Calculated properties

Rb4SBr2 [I41/amd] / r2SCAN+rVV10 / formation energy -1.61 eV atom⁻¹